Calculated properties

| crystal | system | method | remark | result |
|---|---|---|---|---|
| pristine TiN(100) | reaction [C4H7O2]* + Ru(tmm)(CO)3 → [C4H7O2]Ru(tmm)(CO)2* + CO (Ru(tmm)(CO)3 = tricarbonyl(trimethylenemethane)ruthenium) at a full inhibitor layer of butanoic acid (bound by nPrCOOH → C4H7O2* + ½ H2; 5.6 per nm²), 1.78 nm² cell, gas at 10 Pa | transition-state theory on rev-vdW-DF2//r²SCAN+rVV10 | not checked against measurements; from a constrained structure, not a true saddle; its electronic state is in doubt; the final products' energy is unknown; with estimated vibrations | log10 of the net turnover frequency in s⁻¹ at 150 °C, neglecting competing reactions -89.6; log10 of the net turnover frequency in s⁻¹ at 250 °C, neglecting competing reactions -72.9; log10 of the net turnover frequency in s⁻¹ at 350 °C, neglecting competing reactions -61.6 |
| pristine Cu(111) | reaction Ru(tmm)(CO)3 → Ru(tmm)(CO)2* + CO* (Ru(tmm)(CO)3 = tricarbonyl(trimethylenemethane)ruthenium) at a full inhibitor layer of HCOOH (bound by HCOOH → CHO2* + ½ H2; 6.7 per nm²), less one molecule per cell,, 1.48 nm² cell, gas at 10 Pa | transition-state theory on r²SCAN+rVV10 | not checked against measurements; from a constrained structure, not a true saddle; the inhibitors move aside, over an unknown barrier; the product can fall back, so it assumes a further step that takes 1 s; the top may be a constrained point on the way into the layer; with estimated vibrations | log10 of the net turnover frequency in s⁻¹ at 150 °C, neglecting competing reactions -13.7; log10 of the net turnover frequency in s⁻¹ at 250 °C, neglecting competing reactions -13.6; log10 of the net turnover frequency in s⁻¹ at 350 °C, neglecting competing reactions -13.5 |
| pristine Mo(110) | reaction Si(NCO)4 → Si(NCO)3* + NCO* at a full inhibitor layer of butanethiol (bound by BuSH → C4H9S* + ½ H2; 5.9 per nm²), 1.54 nm² cell, gas at 10 Pa | transition-state theory on optB88-vdW//r²SCAN+rVV10 | not checked against measurements; from a constrained structure, not a true saddle; its electronic state is in doubt; the inhibitors move aside, over an unknown barrier; the top may be a constrained point on the way into the layer; with estimated vibrations | log10 of the net turnover frequency in s⁻¹ at 150 °C, neglecting competing reactions -37.1; log10 of the net turnover frequency in s⁻¹ at 250 °C, neglecting competing reactions -31.2; log10 of the net turnover frequency in s⁻¹ at 350 °C, neglecting competing reactions -27.2 |
| wurtzite CoO(0001) with 5.7 bridging OH per nm² (a model of native cobalt oxide) | reaction [C4H9O3P]H* + MoO2Cl2 → [C4H9O3P]MoOCl2(OH)* at a full inhibitor layer of butylphosphonic acid (bound by BuPO3H2 → PC4H10O3* + H*; 2.8 per nm²), 1.40 nm² cell, gas at 10 Pa | transition-state theory on rev-vdW-DF2//r²SCAN+rVV10 | not checked against measurements; a chelated product may be lower; its electronic state is in doubt; the product can fall back, so it assumes a further step that takes 1 s; this method nearly closes the oxide's gap; with estimated vibrations | log10 of the net turnover frequency in s⁻¹ at 250 °C, neglecting competing reactions -5.2; log10 of the net turnover frequency in s⁻¹ at 400 °C, neglecting competing reactions -6.9; log10 of the net turnover frequency in s⁻¹ at 550 °C, neglecting competing reactions -7.9 |
| alpha-cristobalite SiO₂(101) with 4.9 surface NH₂ sites/nm² | reaction Ru(tmm)(CO)3 → Ru(tmm)(CO)2* + CO (Ru(tmm)(CO)3 = tricarbonyl(trimethylenemethane)ruthenium), 1.63 nm² cell, gas at 10 Pa | transition-state theory on optB88-vdW//r²SCAN+rVV10 | r2SCAN+rVV10 missed its lab check on sticking probabilities; a lower path may exist; the slab has a lower form; the surface is metastable, as it has a lower form | log10 of the net turnover frequency in s⁻¹ at 150 °C, neglecting competing reactions -10.2; log10 of the net turnover frequency in s⁻¹ at 250 °C, neglecting competing reactions -8.3; log10 of the net turnover frequency in s⁻¹ at 350 °C, neglecting competing reactions -6.9; log10 of the net turnover frequency in s⁻¹ at 450 °C, neglecting competing reactions -5.9 |
| bare Ru(0001) | reaction Ru(EtCp)2 → C14H17Ru* + H* (by C-H scission; Ru(EtCp)2 = bis(ethylcyclopentadienyl)ruthenium) at a full inhibitor layer of (dimethylamino)dimethyl(3,3,3-trifluoropropyl)silane (bound by SiMe2(C2H4CF3)(NMe2) → SiC7H15NF3* + ½ H2; 1.9 per nm²), less one molecule per cell,, 1.57 nm² cell, gas at 10 Pa | transition-state theory on optB88-vdW//r²SCAN+rVV10 | not checked against measurements; an unconfirmed saddle; assumes that the H is carried off; with estimated vibrations | log10 of the net turnover frequency in s⁻¹ at 150 °C, neglecting competing reactions 4.1; log10 of the net turnover frequency in s⁻¹ at 250 °C, neglecting competing reactions 4.1; log10 of the net turnover frequency in s⁻¹ at 350 °C, neglecting competing reactions 4.1 |
| amorphous WO₃ slab with a surface OH density of 4.1 per nm², modeling the native oxide on tungsten | reaction O-[C6H11]* + Ru(EtCp)2 → O-Ru(EtCp)* + [C6H11]EtCp (Ru(EtCp)2 = bis(ethylcyclopentadienyl)ruthenium) at a full inhibitor layer of 3-hexyne (bound by hexyne + H* → C6H11*; 2.7 per nm²), less one molecule per cell,, 1.46 nm² cell, gas at 10 Pa | transition-state theory on rev-vdW-DF2//r²SCAN+rVV10 | not checked against measurements; from a constrained structure, not a true saddle; one patch of a glass that a learned potential made; the final products' energy is unknown; with estimated vibrations | log10 of the net turnover frequency in s⁻¹ at 150 °C, neglecting competing reactions -53.9; log10 of the net turnover frequency in s⁻¹ at 250 °C, neglecting competing reactions -43.8; log10 of the net turnover frequency in s⁻¹ at 350 °C, neglecting competing reactions -37.0 |
| amorphous HfO2 with 6.7 OH per nm² | reaction O-H* + Hf(NMe2)4 → O-Hf(NMe2)3* + HNMe2 (Hf(NMe2)4 = tetrakis(dimethylamido)hafnium) at a full inhibitor layer of 1,2-ethanedithiol (bound by ethanedithiol + OH* → C2H5S2* + H2O; 3.3 per nm²), less one molecule per cell,, 1.19 nm² cell, gas at 10 Pa | transition-state theory on ωB97M-V//r²SCAN+rVV10 | not checked against measurements; from a constrained structure, not a true saddle; one patch of a glass that a learned potential made; with estimated vibrations | log10 of the net turnover frequency in s⁻¹ at 150 °C, neglecting competing reactions 4.1; log10 of the net turnover frequency in s⁻¹ at 250 °C, neglecting competing reactions 4.1; log10 of the net turnover frequency in s⁻¹ at 350 °C, neglecting competing reactions 4.0 |
| amorphous MoO₃ with an OH density of 4.1 nm⁻², as a model of native Mo oxide | reaction O-[C4H12NSi]* + Hf(NMe2)4 → O-Hf(NMe2)3* + [C4H12NSi]NMe2 (Hf(NMe2)4 = tetrakis(dimethylamido)hafnium) at a full inhibitor layer of bis(dimethylamino)dimethylsilane (bound by SiMe2(NMe2)2 + H* → SiC4H12N* + C2H7N; 2.0 per nm²), less one molecule per cell,, 1.46 nm² cell, gas at 10 Pa | transition-state theory on HSE06-D3(BJ)//r²SCAN+rVV10 | not checked against measurements; a structure isn't fully relaxed; from a constrained structure, not a true saddle; its electronic state is in doubt; may be too low, as electrons probably enter the slab's coarsely sampled conduction band; one patch of a glass that a learned potential made; other bonds change too; the separated products may be too high; with estimated vibrations | log10 of the net turnover frequency in s⁻¹ at 150 °C, neglecting competing reactions -13.9; log10 of the net turnover frequency in s⁻¹ at 250 °C, neglecting competing reactions -8.7; log10 of the net turnover frequency in s⁻¹ at 350 °C, neglecting competing reactions -6.6 |
| hydroxylated rutile SnO₂(110), with 4.7 terminal OH and 4.7 bridging OH per nm² | reaction O-H* + Ru(tmm)(CO)3 → O-Ru(CO)3(tmm·H)* (Ru(tmm)(CO)3 = tricarbonyl(trimethylenemethane)ruthenium), 1.29 nm² cell, gas at 10 Pa | transition-state theory on rev-vdW-DF2//r²SCAN+rVV10 | this method missed its lab check on sticking probabilities; a lower path may exist; other bonds change too; sensitive to the slab's thickness; the product can fall back, so it assumes a further step that takes 1 s | log10 of the net turnover frequency in s⁻¹ at 150 °C, neglecting competing reactions -13.5; log10 of the net turnover frequency in s⁻¹ at 250 °C, neglecting competing reactions -13.5; log10 of the net turnover frequency in s⁻¹ at 350 °C, neglecting competing reactions -13.6; log10 of the net turnover frequency in s⁻¹ at 450 °C, neglecting competing reactions -13.6 |
| pristine W(110) | reaction MoCp2H2 → MoH(C5H5)2* + H* (MoCp2H2 = bis(cyclopentadienyl)dihydridomolybdenum) at a full inhibitor layer of bis(dimethylamino)dimethylsilane (bound by SiMe2(NMe2)2 → SiC4H12N* + C2H6N*; 1.3 per nm²), 1.48 nm² cell, gas at 10 Pa | transition-state theory on r²SCAN+rVV10 | not checked against measurements; assumes that the H is carried off; from a constrained structure, not a true saddle; the inhibitors move aside, over an unknown barrier; the top may be a constrained point on the way into the layer; with estimated vibrations | log10 of the net turnover frequency in s⁻¹ at 150 °C, neglecting competing reactions -15.4; log10 of the net turnover frequency in s⁻¹ at 250 °C, neglecting competing reactions -12.6; log10 of the net turnover frequency in s⁻¹ at 350 °C, neglecting competing reactions -10.6 |
| adsorbate-free (010) face of NiSi (Miller indices referred to the Pnma cell with b shortest) | reaction MoO2Cl2 → MoO2Cl* + Cl* at a full inhibitor layer of butanethiol (bound by BuSH → C4H9S* + H*; 4.4 per nm²), less one molecule per cell,, 1.13 nm² cell, gas at 10 Pa | transition-state theory on r²SCAN+rVV10 | not checked against measurements; from a constrained structure, not a true saddle; the reference layer relaxed to a lower form; the slab has a lower form; the top may be a constrained point on the way into the layer; with estimated vibrations | log10 of the net turnover frequency in s⁻¹ at 250 °C, neglecting competing reactions 3.0; log10 of the net turnover frequency in s⁻¹ at 400 °C, neglecting competing reactions 2.3; log10 of the net turnover frequency in s⁻¹ at 550 °C, neglecting competing reactions 1.7 |
| amorphous Si3N4 with 4.3 NH2 and 4.3 NH per nm² | reaction Si(NCO)4 → SiC4N4O4* (in which the surface's Si-N bond parts), 1.16 nm² cell, gas at 10 Pa | transition-state theory on r²SCAN+rVV10 | this method missed its lab check on sticking probabilities; its edge-sharing tetrahedra may be unusually reactive; one patch of a glass that a learned potential made; the adsorbed and transition states count from slightly different forms of the surface; the product can fall back, so it assumes a further step that takes 1 s; the reference surface relaxed to a lower form; the slab has a lower form; the surface rearranged as it relaxed; with estimated vibrations | log10 of the net turnover frequency in s⁻¹ at 150 °C, neglecting competing reactions -3.5; log10 of the net turnover frequency in s⁻¹ at 250 °C, neglecting competing reactions -3.7; log10 of the net turnover frequency in s⁻¹ at 350 °C, neglecting competing reactions -3.8; log10 of the net turnover frequency in s⁻¹ at 450 °C, neglecting competing reactions -4.3 |
| bare NiAl(110) | reaction Ru(tmm)(CO)3 → C7H5O3Ru* + H* (by C-H scission; Ru(tmm)(CO)3 = tricarbonyl(trimethylenemethane)ruthenium), 0.92 nm² cell, gas at 10 Pa | transition-state theory on optB88-vdW//r²SCAN+rVV10 | r2SCAN+rVV10 missed its lab check on sticking probabilities; a higher saddle may lie on the way; assumes that the H is carried off; the adsorbed molecule has a nearly broken bond; with estimated vibrations | log10 of the net turnover frequency in s⁻¹ at 150 °C, neglecting competing reactions 2.0; log10 of the net turnover frequency in s⁻¹ at 250 °C, neglecting competing reactions 1.2; log10 of the net turnover frequency in s⁻¹ at 350 °C, neglecting competing reactions 0.7; log10 of the net turnover frequency in s⁻¹ at 450 °C, neglecting competing reactions 0.4 |
| bare Pt(111) | reaction HfCl4 → HfCl3* + Cl* at a full inhibitor layer of butylphosphonic acid (bound by BuPO3H2 → PC4H10O3* + ½ H2; 4.8 per nm²), less one molecule per cell,, 1.67 nm² cell, gas at 10 Pa | transition-state theory on optB88-vdW//r²SCAN+rVV10 | not checked against measurements; an unconfirmed saddle; the product can fall back, so it assumes a further step that takes 1 s; the reference layer relaxed to a lower form; with estimated vibrations | log10 of the net turnover frequency in s⁻¹ at 150 °C, neglecting competing reactions -3.6; log10 of the net turnover frequency in s⁻¹ at 250 °C, neglecting competing reactions -2.7; log10 of the net turnover frequency in s⁻¹ at 350 °C, neglecting competing reactions -2.1 |
| hydrogen-passivated Si₀.₅Ge₀.₅(100)-(2×1) surface with a single H on every dimer atom | reaction Ge-H* + HfCp(NMe2)3 → Ge-Hf(C5H5)(NMe2)2* + HNMe2 (HfCp(NMe2)3 = (cyclopentadienyl)tris(dimethylamido)hafnium), 1.22 nm² cell, gas at 10 Pa | transition-state theory on r²SCAN+rVV10 | this method missed its lab check on sticking probabilities; one random arrangement of the alloy | log10 of the net turnover frequency in s⁻¹ at 150 °C, neglecting competing reactions 1.4; log10 of the net turnover frequency in s⁻¹ at 250 °C, neglecting competing reactions 0.6; log10 of the net turnover frequency in s⁻¹ at 350 °C, neglecting competing reactions 0.1; log10 of the net turnover frequency in s⁻¹ at 450 °C, neglecting competing reactions -0.2 |
| Si(100)-(2×1), with one NH2 and one H on each dimer, and every NH2 on the same side of the row | reaction N-H* + MoO2Cl2 → N-MoO2Cl* + HCl, 1.18 nm² cell, gas at 10 Pa | transition-state theory on r²SCAN+rVV10 | this method missed its lab check on sticking probabilities; the adsorbed by-product has given its proton to another atom | log10 of the net turnover frequency in s⁻¹ at 150 °C, neglecting competing reactions 3.1; log10 of the net turnover frequency in s⁻¹ at 250 °C, neglecting competing reactions 2.9; log10 of the net turnover frequency in s⁻¹ at 350 °C, neglecting competing reactions 2.7; log10 of the net turnover frequency in s⁻¹ at 450 °C, neglecting competing reactions 2.4 |
| hydroxylated wurtzite ZnO(0001), with 5.6 bridging OH per nm² | reaction O-[C3H9Si]* + MoCl5 → O-MoCl4* + [C3H9Si]Cl at a full inhibitor layer of (dimethylamino)trimethylsilane (bound by SiMe3(NMe2) + H* → SiC3H9* + C2H7N; 2.8 per nm²), 1.44 nm² cell, gas at 10 Pa | transition-state theory on rev-vdW-DF2//r²SCAN+rVV10 | not checked against measurements; a surface atom is drawn up, over an unknown barrier; from a constrained structure, not a true saddle; may be too low, as electrons probably enter the slab's coarsely sampled conduction band; other bonds change too; the polar slab has an unscreened field; the top may be a constrained point on the way into the layer; with estimated vibrations | log10 of the net turnover frequency in s⁻¹ at 250 °C, neglecting competing reactions -14.8; log10 of the net turnover frequency in s⁻¹ at 400 °C, neglecting competing reactions -11.8; log10 of the net turnover frequency in s⁻¹ at 550 °C, neglecting competing reactions -9.9 |
| hydroxylated m-ZrO₂(-111) surface (4.5 bridging OH/nm²) | reaction Zr(NMe2)4 → Zr(NMe2)3* + NMe2* (Zr(NMe2)4 = tetrakis(dimethylamido)zirconium) at a full inhibitor layer of butanethiol (bound by BuSH + OH* → C4H9S* + H2O; 3.0 per nm²), less one molecule per cell,, 1.33 nm² cell, gas at 10 Pa | transition-state theory on ωB97M-V//r²SCAN+rVV10 | not checked against measurements; a lower path may exist; from a constrained structure, not a true saddle; in the adsorbed product the ligand only bridges to the surface; the product can fall back, so it assumes a further step that takes 1 s; the rate leaves out the wait in a deeper state, so may be far too fast; the top may be a constrained point on the way into the layer; the top of the way in, as none of the reaction's own was located; with estimated vibrations | log10 of the net turnover frequency in s⁻¹ at 150 °C, neglecting competing reactions 2.8; log10 of the net turnover frequency in s⁻¹ at 250 °C, neglecting competing reactions 0.7; log10 of the net turnover frequency in s⁻¹ at 350 °C, neglecting competing reactions -2.5 |
| Cu2O(100) with 5.6 bridging OH per nm² (a model of copper's native oxide), carrying the product of O-H* + MoO2(acac)2 → O-MoO2(acac)* + Hacac | reaction MoO2(acac)* + H2 → MoHO(OH)(acac)*, 1.43 nm² cell, gas at 10 Pa | transition-state theory on r²SCAN+rVV10 | not checked against measurements; the precursor's own reaction is doubtful; the product can fall back, so it assumes a further step that takes 1 s; with estimated vibrations | log10 of the net turnover frequency in s⁻¹ at 150 °C, neglecting competing reactions -15.2; log10 of the net turnover frequency in s⁻¹ at 250 °C, neglecting competing reactions -14.4; log10 of the net turnover frequency in s⁻¹ at 350 °C, neglecting competing reactions -13.9; log10 of the net turnover frequency in s⁻¹ at 450 °C, neglecting competing reactions -13.6 |
| bare W-terminated WC(0001) | reaction C4H12NSi* → CH3* + C3H9NSi* at a full inhibitor layer of (dimethylamino)trimethylsilane (bound by SiMe3(NMe2) → SiC4H12N* + CH3*; 1.1 per nm²), 0.88 nm² cell | transition-state theory on r²SCAN+rVV10 | this method missed its lab check on layers' densities and losses; faster ways of decomposing weren't searched; the product can fall back, so it assumes a further step that takes 1 s; the products may lie far above their lowest places; with estimated vibrations | log10 of the net turnover frequency in s⁻¹ at 150 °C, neglecting competing reactions -0.3; log10 of the net turnover frequency in s⁻¹ at 250 °C, neglecting competing reactions -0.3; log10 of the net turnover frequency in s⁻¹ at 350 °C, neglecting competing reactions -0.3; log10 of the net turnover frequency in s⁻¹ at 450 °C, neglecting competing reactions -0.3 |